{"formula": "interstitial metal atom, Tl, in a-SiN:H with hydrogen concentration of 20 at.%", "case": "charge +3, Fermi level at the gap centre, ⟨lowest-energy site⟩ averaged over the simulation cells", "xc": "r2SCAN+rVV10 on r2SCAN geometries", "remark": "not checked against measurements; the glass is a bond-switching model; the guest binds to a flaw of the glass in some cells", "solution energy with respect to elemental bulk Tl [eV]": 4.16, "E_sol vs. isolated Tl atom [eV]": 1.81}
{"formula": "Ti5Si3", "sg": "P63/mcm", "case": "Ru on Ti's site, the lowest of the inequivalent sites", "xc": "PBEsol on r2SCAN geometries", "remark": "not checked against measurements", "Ru impurity formation energy, referenced to bulk Ru and bulk Ti [eV]": -0.03}